With r²SCAN+rVV10, we obtain for a single Cu adatom at a close-packed step of Nb(110) (remark: this method missed its lab check on barriers; the slab's magnetism may be an artefact) a saddle-point energy for hopping down the step relative to the terrace-diffusion saddle point of 0.514 eV and a saddle-point energy for step descent by exchange relative to the terrace-diffusion saddle point of 0.574 eV.